Simulation summary

## zincblende gallium(III) nitride, substitutional Cr on the Ga site, with 6.25% chromium
DFT-r2SCAN results
unit-cell parameter a: 4.504 angstrom
mean dopant–neighbour distance over the 4 closest atoms: 1.953 angstrom
change in cell volume per atom: 0.382 %